DFT results

Calculations on the point defect Ba_{Hf} in m-HfO2 with hybrid DFT (HSE06) (remark: shallow levels aren't counted) yield a most negative thermodynamically stable charge state of -2 e.